Computed values

| formula | space group | case | method | result |
|---|---|---|---|---|
| Ga$_4$SiC$_4$ | P6$_3$mc, No. 186 | +1.5% (0001) biaxial strain | GLLB-SC | m$_h$* (harmonic average over directions) 0.465 m0 |
| lead titanate | R$\bar{3}$c, No. 167 | - | GGA-PBEsol | median photon energy hν for optical transitions 5.105 eV |